First-principles data

| compound | symmetry | system | functional | remark | result |
|---|---|---|---|---|---|
| bare Si(100), with buckled dimers (p(2×2)) | - | C atom (bonded to 3 H and Pt; C-Pt 2.05 Å) of intact adsorbed Pt(MeCp)Me3, coverage 0.85 per nm² | HSE06 ΔSCF on r2SCAN+rVV10 geometries | its lab check passed, but had no case like this; partly dissociated, with a bond stretched by over 18%; at best metastable, as a reacted form is lower | BE(C 1s) relative to E_vac of the surface prior to adsorption (single-line experimental calibration) 288.74 eV |
| bare Mo(110) | - | surface Mo atom (bonded to 10 Mo, and to N and Al of the adsorbate; 0.1 Å above the adsorbate-free surface's top heavy atom; one of 3 alike) beside intact adsorbed Al(NMe2)3, coverage 0.89 per nm² | PBEsol ΔSCF on r2SCAN+rVV10 geometries | its lab check passed, but had no case like this | Mo 3d5/2 binding energy (referenced to the Fermi level, calibrated to one measured line) 227.80 eV; Mo 3d5/2 core-level shift with respect to the substrate line -0.10 eV |
| α-cristobalite SiO2(101) surface with 4.9 single silanol groups/nm² | - | reaction O-Zr(NEtMe)3* + NH2 → O-Zr(NEtMe)2(NMeCHMe)* + NH3 (hydrogen abstraction by a radical; following O-H* + Zr(NEtMe)4 → O-Zr(NEtMe)3* + HNEtMe; the grafted Zr is bonded to one O and one OH of the surface), simulation cell of area 1.63 nm² | r2SCAN+rVV10 | - | highest occupied level of the slab relative to the vacuum level before the reaction -4.76 eV; pre-reaction slab LUMO (vs. vacuum) -1.18 eV; highest occupied level of the slab relative to the vacuum level after the reaction and removal of any gaseous product -3.17 eV; lowest unoccupied energy level of the product slab with respect to vacuum, without any gaseous by-product -1.40 eV |
| monoclinic hafnium(IV) oxide | No. 14 | substitutional sulfur impurity at the oxygen site adjacent to a substitutional tantalum impurity at the hafnium site, charge -1, spin 1, on the O site with 3 Hf at a mean 2.08 Å, about C1 symmetry, nucleus: O with 3 Hf at 2.13 to 2.18 Å and 1 Ta at 2.19 Å, 2.19 Å from the atom with the most spin | r2SCAN on HSE06 geometries | - | quadrupolar coupling constant χ of oxygen-17 0.60 MHz; ∫(ρ↑ − ρ↓) dV over the atom's Voronoi cell 0.081 electrons |
| aqueous half-reaction [Ce(C5H7O2)(H2O)6]³⁺ + e⁻ → [Ce(C5H7O2)(H2O)6]²⁺ | - | ligand, in any protonation state: acetylacetonate | r2SCAN-D4/SMD//B3LYP-D4 with 12 explicit outer waters | the method's mean absolute error on like measurements is 0.30 V; Ce's f orbital was held fixed, which can move it by several kJ/mol | standard reduction potential E° versus the standard hydrogen electrode 0.70 V |
| gallium zinc oxide (amorphous, 1 Ga per 2 Zn) | - | Ga atom (bonded to 4 O; 3.30 Å from the defect) at interstitial H (charge -1; as H on metal; nearest metals Zn at 1.7 Å, Zn at 1.8 Å, Zn at 1.9 Å, Zn at 2.6 Å and Zn at 3.3 Å) | r2SCAN | not checked against measurements; a learned potential made the glass; usually not the lowest form at this charge; without the cell's charged background, about 0.2 eV higher per unit of positive charge; with the core hole its sign may differ | Ga 1s binding energy shift without final-state effects, relative to the Ga average in the defect-free film -0.33 eV; initial-state Ga 1s core-level binding energy shift relative to the same atom in the defect-free structure -0.01 eV |
| Ge(100)(2×1) with two Br atoms per dimer (one on each Ge) | - | etch step (*Ge)GeBr3 + HCl(g) → *GeH + GeBr3Cl(g) (HCl breaking the last Ge-Ge back bond; once the site has reacted with 2 Br2), in-plane cell area of 1.28 nm² | r2SCAN+rVV10 | includes the strain of a crowded layer; its k-points omit Γ, so the gap may be too wide; may include the relief of strain in an etched pit; other bonds change too | highest occupied energy level of the slab relative to vacuum after the reaction step and removal of any gaseous product -6.10 eV; vacuum-aligned lowest unoccupied level of the product slab, free of gaseous products -4.71 eV |
| amorphous phase of In-Ga-Zn-O with 1:4:1 cation stoichiometry | - | Ga atom (bonded to 5 O and 1 H; to 5 O without the defect; 1.92 Å from the defect) at an O vacancy holding one H (charge -1; as H on metal; the missing O was bonded to 2 Ga; nearest metals Ga at 1.9 Å, Ga at 2.3 Å, Zn at 2.6 Å, Ga at 2.9 Å and Zn at 3.0 Å) | r2SCAN | such values missed their lab check; a learned potential made the glass; metals trap two of the electrons, and in HSE06 such forms are almost never as stable as charge +1 | quadrupole interaction constant C_Q of the ⁷¹Ga nucleus 28.9 MHz; quadrupolar asymmetry parameter η_Q 0.35 |
| CO/Ni(100), clean surface | - | undissociated, 1.04 molecules/nm² | vdW-DF2 | - | shortest bond from adsorbate C to surface Ni 2.12 Å |
| one Hf atom on suspended single-layer 1H-WSe2 with one O substituting for Se on the upper side | - | relaxed adsorption geometry, approach from above, periodic sheet of 81 atoms | HSE06+rVV10 on r2SCAN+rVV10 geometries | - | HOMO energy relative to the vacuum level on the atom's side -4.16 eV; ε_LUMO relative to E_vac on the atom's side -3.55 eV |
| unfunctionalized GaN(10-10) | - | ordered monolayer of the phosphonic acid C18H39O3P (R-PO(OH)2 → RPO3H* + H*, R = octadecyl, H* on a surface anion), 4.06 × 10¹⁴ molecules/cm², 2 per cell | r2SCAN+rVV10 on rev-vdW-DF2 geometries | this kind of calculation missed its lab check; such changes were mostly too negative; protons moved, so the layer isn't quite the equation's product | coating-induced work function change Δφ from the vacuum level shift under flat-band conditions 0.38 eV |
| pentatitanium trisilicide (Ti5Si3) | No. 193 | Cd dissolved, chemical potentials bounded by the elemental phases or spontaneous vacancy formation, competing compounds not considered | RPBE on r2SCAN geometries | not checked against measurements; this route is in doubt | activation energy for interstitial diffusion at equilibrium under Ti-rich conditions, referenced to the most stable site 2.80 eV; activation energy for interstitial diffusion at equilibrium under Si-rich conditions, referenced to the most stable site 3.03 eV |
| amorphous HfO2/amorphous InGa3Zn2O8 heterostructure | - | O atom (bonded to 1 H at 0.98 Å and 2 Hf at 2.22 to 2.40 Å; bonded to the added H; 0.7 Å into the amorphous InGa3Zn2O8 from the interface) at interstitial H (charge +1; 0.9 Å into the amorphous InGa3Zn2O8 from the interface) in a stack | HSE06 ΔSCF | atoms' shifts narrowly missed their lab check; one small model of the interface | defect-induced shift in the O 1s binding energy of the same atom 1.70 eV |
| zircon-type hafnium(IV) silicate | - | substitutional aluminum impurity at the silicon site adjacent to a substitutional aluminum impurity at the silicon site, charge -1, spin 1/2, about Cs symmetry, nucleus: O with 1 Al at 1.73 Å and 2 Hf at 2.04 to 2.18 Å, 2.75 Å from the atom with the most spin, mean of 2 alike | HSE06 | this charge is never the stable one | p-orbital spin population in the atom's PAW sphere 0.036 electrons |
| tungsten film growth reaction W(C6H6)2(g) + 12 HCOOH(g) → W(s) + 24 CO(g) + 18 H2(g) | - | - | optB88-vdW//rev-vdW-DF2 | this method missed its lab check, putting depositions too far uphill | ZPE-uncorrected reaction energy (electronic energies only) 25.13 eV; ΔG at 200 °C with each gas at 1 bar 0.90 eV; ΔG at 300 °C with each gas at 1 bar -3.16 eV; ΔG at 400 °C with each gas at 1 bar -7.24 eV |
| the reaction IrCl(CO)3* → IrCl(CO)2* + CO* on Ir(111) precovered with 5.8 CH3 per nm² | - | 1.03 nm² cell | harmonic transition-state theory on r2SCAN+rVV10//rev-vdW-DF2 | the same calculation in rev-vdW-DF2 missed its lab check on clean surfaces' barriers; an adsorbed state may be short-lived; the saddle has no imaginary mode on a rigid slab; the layer rearranges into a higher form than its reference, and a lower one may exist; may be too fast, as any rise to the separated fragments isn't counted | log₁₀ of the forward rate constant k_f (s⁻¹) at 200 °C 9.7; log₁₀ of the forward rate constant k_f (s⁻¹) at 300 °C 10.3; log₁₀ of the forward rate constant k_f (s⁻¹) at 400 °C 10.7 |
| amorphous phase of In-Ga-Zn-O with 1:2:1 cation stoichiometry | - | Ga atom (bonded to 4 O at 1.80 to 1.95 Å), sample 7, generated by quenching, no defect introduced | r2SCAN with semicore states | such values missed their lab check; a learned potential made the glass | quadrupole interaction constant C_Q of the ⁷¹Ga nucleus -22.7 MHz |
| θ-Al2O3 | C2/m | Si on Al's site next to Si on Al's site, charge 0, Cs symmetry | RPBE at r2SCAN's lattice | - | mean Si–O bond length over 2 bonds for the other of the two Si atoms in the defect 1.752 Å; mean Si–O distance (one Si of the defect pair to 2 O neighbours) 1.752 Å |
| rhombohedral lanthanum aluminium oxide | - | substitutional yttrium impurity at the aluminum site | HSE06 | - | zero-phonon transition energy for electron capture by the q = +1 defect 5.16 eV; Franck-Condon shift d_FC for capture of an electron by a center of charge +1 1.32 eV; mean phonon energy ħω for electron capture at q = +1 63 meV; lower bound on the Huang–Rhys factor S for electron capture in charge state +1 21.0; classical electron capture barrier for charge state +1 2.80 eV; peak photon energy emitted if electron capture by the +1 charge state is radiative 3.84 eV |
| TS2 for cleavage of the Si–O bond of the SiO2 model cluster Si(OH)2F-OSi(OH)3 by HF in water | - | 4 further explicit waters, etchant at 1 mol/L, associative path; at this point: H transfer | B3LYP-D4/C-PCM | - | d(Si–O) for the bond to the leaving group 1.811 Å; magnitude of the imaginary frequency ν‡ 496 cm-1 |
| amorphous In-Ga-Zn oxide (In:Ga:Zn = 3:1:1) | - | O atom (neighbours Zn at 1.95 Å (which has 4 O), In at 2.11 Å (5 O), In at 2.15 Å (5 O); 2.57 Å from the defect) at interstitial H (charge -1; as H on metal; nearest metals In at 1.8 Å, In at 2.3 Å, In at 2.7 Å, In at 3.0 Å and Ga at 3.2 Å) | HSE06 on r2SCAN geometries | such values missed their lab check; a learned potential made the glass; usually not the lowest form at this charge | C_Q (e²qQ/h) of ¹⁷O 4.50 MHz; quadrupolar asymmetry parameter η_Q 0.85 |
| single Fe adatom on the Pd(100) surface | - | - | transition-state theory on r2SCAN+rVV10 with PBEsol's prefactor | this method missed its lab check on barriers; the slab's magnetism may be an artefact | site-to-site jump frequency per path along the easiest direction at 25 °C 1.3e-07 s⁻¹; site-to-site jump frequency per path along the easiest direction at 100 °C 0.0010 s⁻¹; site-to-site jump frequency per path along the easiest direction at 250 °C 31 s⁻¹; site-to-site jump frequency per path along the easiest direction at 400 °C 9200 s⁻¹ |
| 4H-carborundum | - | substitutional titanium impurity at the carbon site, 4H, h-site C, charge +1, 1 unpaired electron, Ti relaxed away from the site, interstitial-plus-vacancy-like | HSE06 | from a small supercell, whose images affect the defect strongly | Ti–C distance (3rd to 4th nearest C among the neighbors of Ti and of its initial site) 2.42 Å; longitudinal spring constant between titanium and its 3rd through 4th nearest carbon atoms among the neighbors of its relaxed and initial positions 2.2 eV/Å²; interatomic distance between Ti and the 4th through 5th closest of the silicon atoms adjacent to it or to its unrelaxed position 2.46 Å; radial force constant for the 4th to 5th shortest Ti–Si contacts (counting Si atoms neighbouring Ti or its unrelaxed site) 7.2 eV/Å²; distance r(Ti–Si) to the 6th nearest Si (counting atoms neighbouring Ti or its site before relaxation) 3.09 Å; Ti–Si stretching force constant for the 6th nearest Si among the neighbors of Ti and of its initial site -1.0 eV/Å² |
| gas-phase reaction HfEt(OMe)3 → Hf(OMe)3 + Et | - | - | a collision-limit estimate on ωB97M(2)//PBE0-D3(BJ) | not checked against measurements | log10 of the upper limit to the high-pressure-limit rate constant (s⁻¹) at 200 °C -13.1; log10 of the upper limit to the high-pressure-limit rate constant (s⁻¹) at 300 °C -7.3; log10 of the upper limit to the high-pressure-limit rate constant (s⁻¹) at 400 °C -3.2 |